Calculations on Al3In2P3Sb2 (Cm, No. 8) (using the Al3In2As3Sb2 cell parameters) with PBEsol yield a mean nearest-neighbour distance of 2.522 Å and an average distance from the P site to its 4 nearest neighbors of 2.548 Å.

With MACE-MPA-0 (machine-learned potential), we obtain for ordered Ta0.5Nb0.5Se4 (P422, No. 89) a ΔHf of -0.5 eV atom⁻¹.